compound & case & method & remark & lower bound of the common logarithm of the bare Si to SiOCH uptake-rate ratio at T = 600 °C & upper limit of log10 selectivity (ratio of uptake rates) for bare Si over SiOCH at 600 °C \\
\hline
bare Si(100), with buckled dimers (p(2×2)) versus methylated amorphous SiO2 (a model of SiOCH), with 2.8 Si-CH3 and 1.4 OH per nm² & initial uptake of SiH4 with no inhibitor, 10 Pa precursor partial pressure & transition-state theory on rev-vdW-DF2//r2SCAN+rVV10 (no better than guessing on published processes) & this method missed its lab check on sticking probabilities; first steps on ideal surfaces, not a film's selectivity; one patch of a glass that a learned potential made; the limits are for a further step that takes 1 s or no time; the slab may have a lower form; this approach missed its lab check on selectivity & 6.1 & 7.6 \\